## Cu2O(100) with 5.6 bridging OH per nm² (a model of copper's native oxide), reaction O-H* + Si(nPr)(OMe)3 → O-Si(nPr)(OMe)2* + MeOH (Si(nPr)(OMe)3 = trimethoxy(propyl)silane), 1.43 nm² cell
optB88-vdW//r2SCAN+rVV10 results
remark: not checked against measurements
reaction energy (from the separated reactants to the adsorbed products): -1.40 eV
reaction energy (from the separated reactants to the separated products): -0.78 eV
desorption energy of the gaseous product: 0.62 eV

## Sr-doped, O-deficient tetragonal HfO₂ (P42/nmc) with Sr on 3.12% of cation sites and compensating vacancies on 1.56% of O sites, in-plane lattice fixed to the polar phase's (111) plane at -3% biaxial strain, most stable orientation of this phase, one Hf₃₁SrO₆₃ special quasirandom structure
PBEsol results
remark: not checked against measurements; the tetragonal cell is distorted, and is tetragonal only on average
shortest edge of the pseudocubic cell: 5.092 Å
middle edge of the pseudocubic cell: 5.099 Å
longest edge of the pseudocubic cell: 5.213 Å

## the gas-phase dissociative ionization e⁻ + VF4 → VF3 + F⁺ + 2 e⁻
r2SCAN-D4//ωB97X-D3(BJ) results
remark: not checked against measurements; a structure keeps a stray imaginary mode
thermochemical threshold energy at 0 K: 22.58 eV

## the gas-phase dissociation Hf(SH)⁻ (rearranged) → Hf + SH⁻
ωB97M-V//ωB97X-D3(BJ) results
remark: not checked against measurements; an atom's spin-orbit lowering may be too small
dissociation energy at 0 K: 4.16 eV

## N at the Σ9 (221)[11̄0] symmetric tilt grain boundary in fcc Cu, solute coverage 1.3 atoms/nm²
PBEsol results
remark: the same calculation in r2SCAN missed its lab check
segregation energy from its most stable site in bulk Cu (negative if bound) (most stable site): -0.61 eV

## single adatom of Co on Ru(0001) with one quarter of its top-layer sites taken by Sn
RPBE results
remark: the same calculation in r2SCAN+rVV10 missed its lab check on metal adatoms; the added element's arrangement is assumed
adsorption energy from the free atom (negative if bound): -3.205 eV

## C-on-Se substitutional defect in suspended monolayer 2H-WSe₂ subjected to 2% equibiaxial tension
r2SCAN+rVV10 results
remark: not checked against measurements
formation energy when neutral (from graphite and solid Se): 3.19 eV

## amorphous In-Ga-Zn oxide (In:Ga:Zn = 1:3:2), O atom (bonded to 2 Ga and 1 Zn; 3.16 Å from the defect) at interstitial H (charge +1; as a hydroxyl; nearest metals Zn at 2.4 Å, In at 2.5 Å, In at 2.8 Å, Ga at 2.9 Å and Zn at 2.9 Å)
LAK on r2SCAN geometries results
remark: such values missed their lab check; a learned potential made the glass
quadrupole coupling C_Q of ¹⁷O: 4.30 MHz

## gas-phase dissociative electron attachment e⁻ + BMe2Cl → BMe2 + Cl⁻
PBE0-D3(BJ)//ωB97X-D3(BJ) results
remark: not checked against measurements
thermochemical threshold energy at 0 K: 1.76 eV

## zirconium boride (space group P6/mmm, no. 191), substitutional ruthenium impurity at the zirconium site (Ru_{Zr}), rich conditions defined by equilibrium with the elemental solids or by vacancy formation energies falling to zero, other intermetallic or compound phases disregarded
RPBE on r2SCAN geometries results
remark: not checked against measurements; may not be converged with the cell's size
solution energy (Zr-rich, Ru from bulk Ru): 4.28 eV
solution energy (B-rich, Ru from bulk Ru): 1.29 eV

## cyclo[CH₂CH₂CH₂CH₂CH]* → cyclo[CH₂CH₂CH₂CHCH]* + H* on Co/Si-terminated CoSi(100)
rev-vdW-DF2 results
remark: not checked against measurements
reaction energy (each species adsorbed separately): -0.03 eV

## P21/c HfO₂, coherent with the (011) plane of the polar phase at -2% biaxial strain, in its own most stable orientation
HSE06 on r2SCAN+rVV10 geometries results
remark: not checked against measurements
energy relative to the polar Pca21 film: -85.7 meV per formula unit

## bare, unpassivated (0001) surface of the α polymorph of Al₂O₃, surface Al atom (bonded to 3 O, and to F of the adsorbate; 0.3 Å above the adsorbate-free surface's top heavy atom) beside intact adsorbed MoF6, surface coverage 0.73 nm⁻²
PBEsol ΔSCF on r2SCAN+rVV10 geometries results
remark: its lab check passed, but had no case like this; partly dissociated, with a bond stretched by over 18%; at best metastable, as a reacted form is lower; a bond of the surface opens
core-level Al 2p3/2 binding-energy shift (relative to the substrate's own line): 0.06 eV

## OsSi (space group Pm-3m)
r2SCAN results
remark: not checked against measurements; uses lower magnetic states in which it wasn't relaxed
Schottky defect formation energy per formula unit (defects far apart): 1.78 eV
antisite pair formation energy (defects far apart): 7.36 eV
Os Frenkel pair formation energy (defects far apart): 9.84 eV
Si Frenkel pair formation energy (defects far apart): 7.68 eV

## amorphous Ga-Zn-O with Ga:Zn = 1:2, O atom (bonded to 4 Zn; 3.61 Å from the defect) at interstitial H (charge -1; as a hydroxyl; nearest metals Ga at 2.3 Å, Ga at 2.5 Å, Ga at 2.6 Å, Zn at 3.1 Å and Zn at 3.1 Å)
HSE06 on r2SCAN geometries results
remark: such values missed their lab check; a learned potential made the glass; metals trap two of the electrons, and in HSE06 such forms are almost never as stable as charge +1
quadrupole coupling C_Q of ¹⁷O: 5.35 MHz

## molybdenite (moly disulfide) (space group P6₃/mmc, no. 194), substitutional silicon impurity at the sulfur site (Si_{S}), μi = μi(pure element) for every species
HSE06 results
remark: not checked against measurements
formation energy with Fermi level in mid gap: 3.05 eV
most stable charge with Fermi level in mid gap: -1 e
formation energy with Fermi level at valence band top (charge -1): 3.77 eV
formation energy with Fermi level at valence band top (charge -2): 4.94 eV

## amorphous In-Zn-O with In:Zn = 1:1, Zn atom (neighbours O at 1.93, 1.95 and 1.97 Å; nearest metal Zn at 2.74 Å; 1.89 Å from the defect) at an O vacancy (charge +1; the missing O was bonded to 1 In and 2 Zn; nearest metals Zn at 1.7 Å, Zn at 1.9 Å, In at 2.1 Å, Zn at 3.4 Å and Zn at 3.5 Å)
r2SCAN results
remark: a learned potential made the glass; this form is never the stable one in HSE06
net s spin on the atom (in its PAW sphere): 0.025 electrons
net p spin on the atom (in its PAW sphere): 0.036 electrons
net d spin on the atom (in its PAW sphere): 0.004 electrons

## aqueous conversion of [In(C10H8N2)(H2O)4]³⁺ (octahedral, singlet, ligand bound by 2 ring N) to [In(C10H8N2)(H2O)5]³⁺ (capped trigonal prismatic, singlet, ligand bound by 2 ring N), balanced by liquid water; ligand, in any protonation state: 2,2′-bipyridine
ωB97M-V/SMD//B3LYP-D4 with no outer waters results
remark: not checked against measurements
standard Gibbs energy change at 25 °C: 14.0 kJ/mol

## gas-phase reaction PH2(OEt) → PH + EtOH
PBE0-D3(BJ) results
remark: not checked against measurements
reaction enthalpy at 298 K: 215.6 kJ/mol
reaction entropy at 298 K and 1 bar: 154 J/(mol K)

## *CH₃CH₂CH → *CH₃CH₂C + *H over Mo(321)
rev-vdW-DF2 results
remark: not checked against measurements
reaction energy (each species adsorbed separately): -0.79 eV

## self-trapped holes (a peroxide at charge +2) in amorphous In-Ga oxide (In:Ga = 1:2), on atoms within a few Å of an O site at the top of the valence band, originally bonded to In at 2.02 Å, In at 2.08 Å, In at 2.12 Å
DD-PBE0 results
remark: a learned potential made the glass; not checked against measurements, and a related check on crystals missed; a single hole may be bound too weakly; one site in one model
transition level below conduction band (+2/+1): 1.86 eV
transition level below conduction band (+1/0): 2.88 eV
transition level above valence band (+2/+1): 2.14 eV
transition level above valence band (+1/0): 1.12 eV

## amorphous mixed oxide of indium, gallium and zinc in the atomic proportions 4:2:3, O atom (bonded to 2 In, 1 Ga and 1 Zn; 2.87 Å from the defect) at interstitial H (charge -1; as a hydroxyl; nearest metals Ga at 2.2 Å, Zn at 2.2 Å, Ga at 2.5 Å, Zn at 2.6 Å and In at 3.1 Å)
r2SCAN results
remark: not checked against measurements; a learned potential made the glass; metals trap two of the electrons, and in HSE06 such forms are almost never as stable as charge +1; includes a lasting rearrangement of the glass; without the cell's charged background, about 0.2 eV higher per unit of positive charge; with the core hole its sign may differ
initial-state O 1s binding-energy shift (relative to its element's mean in the defect-free film): 0.07 eV
initial-state O 1s binding-energy shift (relative to the same atom without the defect): 0.08 eV

## In₄Sr (space group I4/mmm, no. 139), r²SCAN geometry
PBEsol results
mean Fermi velocity: 9.52 ×10⁵ m/s

## a-SiN:H ([H] = 20 at.%, cell composition Si₄₄N₆₂H₂₆), reaction Si-H + CH3OH → Si-OCH3 + H2 of one molecule with one Si-H bond, one representative 1.48 Å bond, attacked Si coordinated by 1 H and 3 N, leaving H by 1 Si
r2SCAN+rVV10 results
remark: this method missed its lab check on reaction energies; the glass is a bond-switching model
reaction energy (from the free gas and the empty glass, with the by-product removed to the gas, negative if favourable): -0.64 eV

## first intermediate in the aqueous oxidation of the Ge-Si bond of GeH(SiH3)2-SiH3 (a cluster model of SiGe) by HO2⁻, 3 further explicit waters, etchant at 1 mol/L, multistep oxidation; at this point: with the bond whole
B3LYP-D4/C-PCM results
Ge-Si distance (bond to the leaving group): 2.627 Å

## densified a-SiO₂, one Ar atom, transition state with closest guest–host pair Ar···O at 2.52 Å, in one cell's bottleneck, bounded by a ring of 8 Si plus 8 O and centred 1.71 Å from the nearest atom of the glass without the guest
r2SCAN+rVV10 results
remark: the glass is a bond-switching model
harmonic wavenumber of the guest with the glass held still (highest mode): 300 cm-1
harmonic wavenumber of the guest with the glass held still (2nd highest mode): 190 cm-1

## the gas-phase dissociative ionization e⁻ + SnH2(NHMe2) → SnH(NHMe2) + H⁺ + 2 e⁻
ωB97M-V//ωB97X-D3(BJ) results
remark: not checked against measurements
thermochemical threshold energy at 0 K: 16.24 eV

## the gas-phase ion-pair formation e⁻ + CdBr2 → CdBr⁺ + Br⁻ + e⁻
CCSD(T)//ωB97X-D3(BJ) results
remark: not checked against measurements
thermochemical threshold energy at 0 K: 8.58 eV

## clean, distorted cubic TaN(100) surface, surface Ta atom (bonded to 5 N, and to F of the adsorbate; 0.5 Å below the adsorbate-free surface's top heavy atom; one of 4 alike) beside reacted SF6 (split into F2S (on Ta) and 4 × F (on Ta)), surface coverage 0.65 nm⁻²
PBEsol ΔSCF on r2SCAN+rVV10 geometries results
remark: its lab check passed, but had no case like this; the thin slab distorts; the surface is metastable, as it has a lower form; the slab is probably too thin, so it may be 0.4 eV off; other products may be lower
core-level Ta 4f7/2 binding-energy shift (relative to the substrate's own line): 0.21 eV

## gas-phase reaction Si(CH3)3(N(CH3)2) + Si(NH2)(OSiH3)3 → Si(CH3)3(NHSi(OSiH3)3) + HN(CH3)2, second reactant: a molecular model of an amino group on oxide; surface modeled: silicon oxynitride
transition-state theory with Eckart tunneling on ωB97M-V//ωB97X-D3(BJ) results
remark: not checked against measurements
log10 of the reaction probability per collision (100 °C, high-pressure limit): -22.5
log10 of the reaction probability per collision (200 °C, high-pressure limit): -19.5
log10 of the reaction probability per collision (300 °C, high-pressure limit): -17.6
log10 of the reaction probability per collision (400 °C, high-pressure limit): -16.2

## wurtzite GaN alloyed with La at 8.33% of the cation sites, (0001)-oriented film at -3% biaxial strain, single Ga₄₄La₄N₄₈ special quasirandom structure, monodomain
PBEsol results
remark: not checked against measurements
piezoelectric constant e33: 0.52 C/m²
piezoelectric constant e31: -0.73 C/m²
piezoelectric constant e15: -0.55 C/m²
piezoelectric constant e31,f of a clamped film: -0.90 C/m²

## aluminium (space group Fm3̄m, no. 225), (111) cleavage through a layer of substitutional Co on Al sites, 3.63 Co atoms/nm² (1 per 4 primitive surface cells), charge-neutral supercell, cleaved between atomic layers 2.30 Å apart
r2SCAN+rVV10 on r2SCAN geometries results
remark: not checked against measurements
change in the rigid work of separation per Co atom (from the pure crystal's): 0.49 eV
peak traction (in rigid separation, estimated at r2SCAN's peak opening): 16.4 GPa
relative change in the peak traction (from the pure crystal's, estimated at r2SCAN's peak opening): 16.9 %